DFT results

Q: What does r2SCAN+rVV10 give for initially bare Al(110), after adsorbing 17.8 N per nm² (0.90 nm² cell) (remark: a rebuilt layer, which a real surface needn't reach; from a provisional projection)?
A: The mean ICOHP of the intact back bonds to Al before the modification (surface Al bonded to 3 N of the added atoms) is -1.86 eV and the mean ICOHP of the intact back bonds to Al after the modification (surface Al bonded to 3 N of the added atoms) is -0.94 eV.